PbZn5S6 (#12) by r2SCAN+rVV10 => density 4.84 g/cm³, energy above competing phases 35 meV/atom, cohesive energy 3.39 eV/atom